First-principles data

Task: estimate the hybrid DFT (HSE06) result for S substituting for Te (site 1 of 2) in Y4SnPTe2 (P2/m) (1 in 8).
Answer: density of states within about 0.4 eV of the Fermi energy 0.251 states/eV per atom

Task: estimate the hybrid DFT (HSE06) result for a neutral N vacancy (next to 3 Al and 1 In) in InAlN2 (P3m1) (36-atom cell) (remark: doubtful).
Answer: net spin magnetisation per cell 0.000 μB and maximum local spin moment 0.000 μB

Task: estimate the DFT (r2SCAN) result for a neutral Ge vacancy in CaCoPdGe2 (I-4m2) (25-atom cell).
Answer: mean outward relaxation of the nearest neighbours around the defect -0.395 Å and maximum host-atom displacement 2.175 Å

Task: estimate the DFT (r2SCAN) result for TaMnPt₂ (I4/mmm).
Answer: density of states within about 0.4 eV of the Fermi energy 0.549 states/eV per atom, DOS spin polarization near EF -43.24 % and maximum local spin moment 3.551 μB

Q: What does SG4 give for the (11-20) face of Li₂YO₆I (R-3) (thickness t = 5.1 Å) (remark: doubtful: it includes the strain energy of another functional's geometry)?
A: The γ_surf is 1.2 J m-2.

Task: estimate the r2SCAN+D3(BJ) result for substitutional Bi on the Sb site (Bi_Sb) in SbSe₂ (C2/m) (1/12 substitution).
Answer: unit-cell edge length a 11.29 Å, b 4.031 Å, lattice constant c 7.944 Å, average distance from the dopant site to its 5 nearest neighbors 2.888 Å and volume change per atom 0.306 %

Q: What does DFT (r2SCAN) give for substitutional Ru on the Co site (Ru_Co) (next to 6 Co, 2 Pd and 4 Pt) in Co₅Pt₂Pd (I4/mmm) (1/20 substitution)?
A: The density of states within about 0.4 eV of the Fermi energy is 0.812 states/eV per atom, the DOS spin polarization near EF is -62.53 % and the maximum local spin moment is 2.192 μB.

Task: estimate the DFT (PBEsol) result for the (11-20) face of SnGe₈C (R3m) (thickness t = 3.9 Å).
Answer: workfunction 4.4 eV